DFT results

Crystal & Space group & Case & Functional & Remark & Result \\
\hline
tetragonal MgF$_2$ & - & (001) surface, 13.8 Å thick & LDA & - & CBM depth below vacuum 1.59 eV \\
MnBiO4 & - & (110) film, about 8 Å thick (on the ordered crystal's own axes) & HSE03 & - & calculated energy gap 0.00 eV \\
rhombohedral KMg$_2$Zn$_2$Bi$_3$ & R$\bar{3}$m, #166 & - & HSE06 & doubtful: it includes the strain energy of another functional's geometry & E$_{form}$ -0.28 eV atom⁻¹ \\
orthorhombic Ta$_6$NbMo & Cmmm, #65 & - & HSE06 & - & average DOS within approximately ±0.4 eV of the Fermi level 1.018 states/eV per atom \\
triclinic RbSbS$_2$ & P$\bar{1}$, #2 & - & r2SCAN50 & - & calculated max. energy gap near E$_F$ 5.000 eV; calculated energy gap between occupied and unoccupied states 5.000 eV \\
orthorhombic NbMo$_4$ & Fmmm, #69 & - & HISS & - & average DOS within approximately ±0.2 eV of the Fermi level 0.389 states/eV per atom \\
tetragonal CaAu$_2$Ge$_2$ & I4/mmm, #139 & Sb substitutional on Ge, sublattice concentration 1/10 & PBEsol & - & substitution energy 0.20 eV \\
orthorhombic MgCd$_3$Te$_4$ & Amm2, #38 & Zn substitutional on Cd (site 1 of 2), sublattice concentration 1/12 & GAM & - & substitution energy 0.15 eV \\